Calculated properties

Formula	System	Theory	Shortest Co-N distance (centre to ligand) [Å]	Longest Co-N distance (centre to ligand) [Å]	Intrinsic atomic orbital charge on the central Co [e]	Bader charge on the central Co [e]
gaseous Co(Me-amd)3	Me-amd: N,N'-dimethylacetamidinato	PBE0-D3(BJ)	1.928	1.933	1.17	1.33
gaseous Co(iPr-amd)3	iPr-amd: N,N'-diisopropylacetamidinato	PBE0-D3(BJ)	1.933	1.992	1.17	1.34